Computed values

Calculations on ZnAuHf<sub>4</sub>C<sub>2</sub> (space group P-6m2) with r2SCAN yield a volume of 16.2 Å³/atom. With r²SCAN+D3(BJ), we obtain for C<sub>13</sub>H<sub>9</sub>NSe (space group P2<sub>1</sub>2<sub>1</sub>2<sub>1</sub>) a computed smallest direct gap of 2.604 eV.